At the RPBE//rev-vdW-DF2 level, the elementary step CH3Cl* + * → CH3* + Cl* on TaSi2(10-12) with Si termination (remark: not checked against measurements) shows a reaction energy (each species adsorbed separately) of -1.59 eV.
At the ωB97X-D3(BJ) level, gaseous PtOCl⁻ (triplet, anion of: chlorooxoplatinum) shows a zero-point energy of 0.091 eV.
At the PBEsol on r²SCAN+rVV10 geometries level, a wurtzite Al0.67Sc0.33N(0001) capacitor with Ru(0001) electrodes under short-circuit boundary conditions (hcp ruthenium contacts strained to fit a film 6 cation layers thick, ordered alloy with the less common cation in zigzag chains, sharp interfaces, single polarization domain) (remark: the same calculation in r2SCAN+rVV10 missed its lab check; the film is so thin that its interfaces distort its middle; includes any change in the interface's bonding) shows a change in the electron barrier on polarization switching (pointing away from the electrode minus toward it) of -0.49 eV.
At the PBE0-D3(BJ) level, the gas-phase reaction InMe2(OiPr) + HF → InMe2F + iPrOH (remark: not checked against measurements) shows a reaction enthalpy at 298 K of -43.9 kJ/mol and a reaction entropy at 298 K and 1 bar of 32 J/(mol K).
At the HSE level, a defect pair of an O monovacancy and a N-for-O substitution in monoclinic hafnium oxide (charge-state-specific ground-state geometry) (remark: its two charges lie on unlike sites or axes; not checked against measurements) shows a transition level above valence band (0/-1) of 4.42 eV, a pressure coefficient of the transition level's height above the valence band (0/-1) of 7 meV/GPa and a pressure coefficient of the transition level's depth below the conduction band (0/-1) of -6 meV/GPa.
At the harmonic transition-state theory on optB88-vdW//rev-vdW-DF2 level, CH2OH* → HCHO* + H* on N/Ti-terminated TiN(100) (remark: the same calculation in rev-vdW-DF2 missed its lab check on barriers) shows a log10 of the forward rate constant in s⁻¹ (200 °C) of 6.2, a log10 of the forward rate constant in s⁻¹ (300 °C) of 7.3, a log10 of the forward rate constant in s⁻¹ (400 °C) of 8.0 and a log10 of the backward rate constant in s⁻¹ (300 °C, per site at unit coverages) of 6.0.
According to HSE, an O vacancy with added H and F near the interface of amorphous Al2O3 on bixbyite In2O3(001) (0.0 Å away from interface 1, within the bixbyite In2O3) (remark: one site in one model; not checked against measurements) has a binding energy (positive if bound) relative to a free H atom and a free F atom (charge +2 before and after) of 9.14 eV, a binding energy (positive if bound) relative to a free H atom and a free F atom (charge 0 before and after) of 7.21 eV, a binding energy (positive if bound) relative to a free H atom and a free F atom (Fermi level at the VBM of bixbyite In2O3) of 9.14 eV, a binding energy (positive if bound) relative to a free H atom and a free F atom (Fermi level at mid-gap of bixbyite In2O3) of 9.14 eV and a binding energy (positive if bound) relative to a free H atom and a free F atom (Fermi level at the CBM of bixbyite In2O3) of 8.54 eV.
At the r²SCAN level, a (110)-oriented surface of silicon in No. 227 (Si atom 1.34 Å beneath the outermost atom on one side of a slab with a stepped cut, thickness 19.2 Å, in-plane cell 7.69 Å × 10.88 Å) shows a Bader charge (the lowest of its 3 distinct values) of -0.05 e, a Bader charge (the 2nd lowest of its 3 distinct values) of 0.00 e, a Bader charge (the highest of its 3 distinct values) of 0.03 e, a shortest Si-Si distance (the lower of its 2 distinct values) of 2.338 Å and a shortest Si-Si distance (the higher of its 2 distinct values) of 2.379 Å.
According to r²SCAN+rVV10, a bilayer of α-In2Se3 (fourfold side up) on α-In2Se3 (fourfold side down) in AbBcA CaBbC stacking (stacking order: bottom → top, anions: uppercase) (remark: not checked against measurements) has a valence band maximum relative to the vacuum above (at 0.30 of the way from Γ to M) of -5.297 eV, a share of the valence band maximum on layer 1 from the bottom of 50 %, a share of the valence band maximum on layer 2 from the bottom of 50 %, a conduction band minimum relative to the vacuum above (at Γ) of -4.276 eV, a share of the conduction band minimum on layer 1 from the bottom of 50 % and a share of the conduction band minimum on layer 2 from the bottom of 50 %.
At the transition-state theory with Eckart tunneling on r²SCAN-D4//ωB97X-D3(BJ) level, the gas-phase reaction Ru(cyclo[CHCHCHCHN])(EtCp) + Si(OH)4 → Ru(OSi(OH)3)(EtCp) + cyclo[CHCHCHCHNH] (second reactant: a molecular model of a silanol, in a model with no Si-H; surface modeled: silica) (remark: not checked against measurements) shows a log10 of the rate constant in cm³ molecule⁻¹ s⁻¹ (100 °C, high-pressure limit) of -26.0, a log10 of the rate constant in cm³ molecule⁻¹ s⁻¹ (200 °C, high-pressure limit) of -23.3, a log10 of the rate constant in cm³ molecule⁻¹ s⁻¹ (300 °C, high-pressure limit) of -22.0 and a log10 of the rate constant in cm³ molecule⁻¹ s⁻¹ (400 °C, high-pressure limit) of -21.0.
According to LAK ΔSCF on r²SCAN geometries, an O atom (of a hydroxyl; neighbours In at 2.22 Å (which has 6 O), In at 2.25 Å (6 O), Zn at 2.32 Å (5 O); H at 0.976 Å; 0.98 Å from the defect) at interstitial H (charge +1; as a hydroxyl; nearest metals Zn at 2.3 Å, In at 2.7 Å, In at 2.7 Å, In at 2.8 Å and Zn at 3.0 Å) in a-InGaZnO4 cooled at a rate of 3 × 10¹² K/s (remark: a learned potential made the glass; without the cell's charged background, about 0.2 eV higher per unit of positive charge) has a core-level O 1s binding-energy shift (relative to its element's mean in the defect-free film) of 1.16 eV.
At the HSE06 on r²SCAN geometries level, an O atom (bonded to 2 Ga and 1 Zn; 3.12 Å from the defect) at an O vacancy (charge +2; the missing O was bonded to 1 Ga and 2 Zn; nearest metals Zn at 1.9 Å, Ga at 2.4 Å, Zn at 2.5 Å, Ga at 2.8 Å and Zn at 3.6 Å) in amorphous In-Ga-Zn oxide (In:Ga:Zn = 1:3:6) (remark: such values missed their lab check; a learned potential made the glass) shows a quadrupole coupling C_Q of ¹⁷O of 4.96 MHz.
According to B2GP-PLYP-D3(BJ)//ωB97X-D3(BJ), the gas-phase dissociative ionization e⁻ + Si(vinyl)Cl3 → SiCl3⁺ + C2H3 + 2 e⁻ (remark: not checked against measurements) has a thermochemical threshold energy at 0 K of 12.11 eV.
According to harmonic transition-state theory on optB88-vdW//rev-vdW-DF2, splitting of BH2OC(CH3)(CHC(CH3)(O))* on Mo(110) into co-product adsorbates acetylacetonate (acac*) and BH2* (acac: acetylacetonate) (remark: the same calculation in rev-vdW-DF2 missed its lab check on barriers) has a log10 of the forward rate constant in s⁻¹ (200 °C) of 8.8, a log10 of the forward rate constant in s⁻¹ (300 °C) of 9.7, a log10 of the forward rate constant in s⁻¹ (400 °C) of 10.3, a log10 of the backward rate constant in s⁻¹ (300 °C, per site at unit coverages) of 3.9 and a log10 of the reaction probability per collision from the gas (300 °C) of 0.0.
At the HISS level, a threefold-coordinated N with a dangling bond (bonded to three Ga) near the Al2SiO5/GaN(0001) interface (1.1 Å into the GaN from interface 2, the N face, (000-1), of GaN against Al2SiO5, total charge 0, reaction: among the atoms of N• + H2, a step that breaks N-H and forms N-H) (remark: one path at one site in one model; the dangling bond's spin starts on another atom; not checked against measurements) shows a reaction energy (final less initial state) of 0.00 eV.
According to rev-vdW-DF2, Ni_Pt in PtSi(011) (Si-terminated, site depth 1.0 Å) (indexed with b < a < c) has a height of Ni above the clean surface's top atoms of -1.05 Å, a displacement of Ni from the lattice site of 0.10 Å, a distance from Ni to the nearest Si of 2.25 Å, a Bader charge of Ni of -0.29 e and a largest displacement of a host atom of 0.15 Å.
At the r²SCAN with HSE06 band edges level, the C interstitial in calcium fluoride in No. 225 (remark: a lower state may be missing; the host's gap may be too narrow) shows a transition level above valence band (+2/+1) of 3.33 eV, a transition level below conduction band (+2/+1) of 6.11 eV, a transition level above valence band (+1/0) of 4.61 eV, a transition level below conduction band (+1/0) of 4.84 eV, a transition level above valence band (0/-1) of 6.74 eV and a transition level below conduction band (0/-1) of 2.71 eV.
At the HSE06 on r²SCAN geometries level, an O atom (bonded to 3 In; 2.98 Å from the defect) at an O vacancy holding one H (charge +1; as H on metal; the missing O was bonded to 1 In and 2 Zn; nearest metals In at 1.8 Å, Zn at 2.1 Å, Zn at 2.7 Å, In at 3.6 Å and In at 3.6 Å) in a-In-Zn-O (cation ratio In:Zn = 5:1) (remark: such values missed their lab check; a learned potential made the glass) shows a quadrupole coupling C_Q of ¹⁷O of 5.91 MHz.
According to a mean-field microkinetic model on optB88-vdW//rev-vdW-DF2 (worse than guessing on published processes), thermal ALD of NiSi2 on Si-terminated NiSi2(111) from NiCp(NO), then SiH4 (doses: 10 Pa for 2 s then 100 Pa for 10 s, with 5 s purges) (remark: this model missed its lab check; growth from the precursor alone may be false; the model has no sink for the precursor's carbon, so any that stays limits growth; saturation is unsure, as dense layers rebuild the surface; no growth of NiSi2, with solid SiO2 favoured; that may be false, as this functional puts deposition too far uphill) has a net Ni growth per cycle (400 °C) of 0.00 atoms/nm² and a net Si growth per cycle (400 °C) of 0.00 atoms/nm².
According to r²SCAN, O-site F in amorphous In-Zn mixed oxide ([In]:[Zn] = 2:1) (charge state +1, F⁻ ion bound to In (2.15 Å), In (2.18 Å) and In (2.36 Å)) (remark: a learned potential made the glass) has a highest harmonic wavenumber of the defect's atoms, with the host held of 432 cm-1 and a Bader charge of that F of -0.80 e.
According to r²SCAN-D4//ωB97X-D3(BJ), the gas-phase electron-impact dissociative ionization (CF3)2CHOH + e⁻ → OH⁺ + CF3CHCF3 + 2e⁻ (parent molecule: hexafluoroisopropanol) has a thermochemical threshold energy at 0 K of 16.77 eV.
According to GGA-PBEsol, aluminum-doped TiO2 anatase with interstitial hydrogen (2 Al in place of Ti and 2 H_int in 8 formula units) (most stable ordering identified (P21), optimized at zero stress, undistorted anatase axes labeled so that a ≤ b, single-domain state at 0 K and fixed strain) (remark: the same calculation in r2SCAN+rVV10 missed its lab check) has a mean static permittivity of 30.2, a static permittivity along a of 37.0, a static permittivity along b of 37.0 and a static permittivity along c of 16.7.
According to r²SCAN, a Ga atom (bonded to 4 O; 2.84 Å from the defect) at interstitial H (charge +1; as a hydroxyl; nearest metals Zn at 2.3 Å, Zn at 2.6 Å, In at 2.6 Å, In at 2.6 Å and Ga at 2.8 Å) in amorphous In-Ga-Zn oxide (In:Ga:Zn = 5:1:3) (remark: such values missed their lab check; a learned potential made the glass; the sign means little, as η is near 1) has a quadrupole coupling C_Q of ⁷¹Ga of 19.3 MHz and a field-gradient asymmetry η of 1.
According to ωB97M-V//r²SCAN+rVV10, dicarbonyl(methylcyclopentadienyl)(nitrosyl)molybdenum adsorbed on a full inhibitor layer of acetylacetone (enol) (bound by Hacac + OH* → C5H7O2* + H2O; 3.6 per nm²), less one molecule per cell, on amorphous Al2O3 with 7.2 OH per 100 Å² of surface (surface cell area 1.11 nm²) (remark: not checked against measurements; one patch of a glass that a learned potential made; the slab has a lower form) has a molecular adsorption energy (negative if bound) of -0.74 eV.
At the r²SCAN level, Ca_Cu at the (111) intrinsic stacking fault in copper in No. 225 (remark: not checked against measurements) shows a segregation energy (on the site nearest the fault plane, negative if bound) of -0.081 eV.
At the r²SCAN level, C_i at the Σ5 (210)[001] STGB of CsCl-type RuAl (1 solute atom per 1.19 nm²) (remark: not checked against measurements; the host has moments that may be an artifact) shows a Rice-Wang change in the work of separation per solute atom (negative if embrittling) (solute at its most stable site on either fracture surface) of -0.59 eV, a change in the work of separation per area (solute at its most stable site on either fracture surface) of -0.08 J/m² and a free-surface segregation energy from an interstitial site in bulk RuAl (negative if bound) (solute at its most stable site on either fracture surface) of -1.20 eV.
According to DLPNO-CCSD(T)/CBS//B3LYP-D4 plus ωB97M-V/SMD solvation, the aqueous reaction H13FSi9 (SMILES F[Si]12[SiH2][SiH]3[SiH2][SiH]([SiH2][SiH]1[SiH2]3)[SiH2]2) + H2O2 → H13FOSi9 (SMILES F[Si]12O[SiH]3[SiH2][SiH]([SiH2][SiH]([SiH2]3)[SiH2]1)[SiH2]2) + H2O (undissociated molecules at 1 mol/L in pure water, no explicit solvent) (remark: checked against only a few measurements) has a Gibbs energy of reaction at 25 °C of -512.7 kJ/mol.
According to r²SCAN + T-matrix and Boltzmann transport, an In-for-Zn substitution in zinc oxide (charge state +1, free-carrier scattering neglected, defect concentration 1 × 10²⁰ cm⁻³, directionally averaged) (remark: this method missed its lab check on dopants that give free carriers; the defect's scattering is probably a little low) has a lattice thermal conductivity at 200 K of 55.6 W/(m K), a lattice thermal conductivity at 400 K of 26.9 W/(m K) and a lattice thermal conductivity at 600 K of 17.2 W/(m K).
At the scalar-relativistic r²SCAN level, the Mn–Xe pair (neutral atoms, isolated) (lowest-energy electronic solution found) shows a highest occupied orbital energy (0.7 Å apart) of -5.11 eV, a highest occupied orbital energy (0.8 Å apart) of -4.46 eV, a highest occupied orbital energy (0.9 Å apart) of -4.64 eV, a highest occupied orbital energy (1 Å apart) of -5.32 eV, a highest occupied orbital energy (1.1 Å apart) of -4.57 eV and a highest occupied orbital energy (1.2 Å apart) of -4.56 eV.
At the optB88-vdW on rev-vdW-DF2 geometries level, an ordered monolayer of the phosphonic acid C8H19O3P (R-PO(OH)2 → RPO3H* + ½ H2, R = octyl) on Ru(0001) (clean surface) (grafting density 3.97 molecules/nm², 1 per simulation cell) (remark: not checked against measurements) shows a reaction energy per molecule (from the uncoated surface and the gas, negative if favourable) of -2.96 eV.
According to DD-PBE0, O-site N in amorphous In-Ga mixed oxide ([In]:[Ga] = 1:2) (Ga–O bond distances of 1.86, 1.87 and 2.06 Å at this oxygen site before the defect is introduced) (remark: a learned potential made the glass; not checked against measurements, and a related check on crystals missed; one site in one model) has a reaction energy of filling the O vacancy (negative if favourable) (from ½N2, charge 0 when empty and -1 when filled, Fermi level at the conduction band minimum) of -0.60 eV and a reaction energy of filling the O vacancy (negative if favourable) (from ½N2, charge +2 when empty and -1 when filled, Fermi level at the conduction band minimum) of -1.13 eV.
According to rev-vdW-DF2, interstitial oxygen just below the silicon-terminated (110) surface of Mo3Si (O coverage 4.4 atoms/nm² (3 per cell), most weakly bound atom at its most stable site 2.15–4.3 Å below the surface, the rest staying adsorbed) (remark: this method missed its lab check on pure metals) has an energy relative to O on the surface of 3.22 eV.